Simulation summary

NbAlMo6 (space group No. 123), (001) in-plane biaxial strain of +4.5%; r²SCAN; volume: 16.5 Å^3/atom
UFeSn (space group No. 189); TM (remark: doubtful); volume: 18.6 Å^3/atom
CaYSe2 (space group No. 166); PBEsol; volume: 23.9 Å^3/atom
ordered Hf0.5Zr0.5Si (space group No. 123), +1% axial strain in the [100] direction; r²SCAN; volume: 19.4 Å^3/atom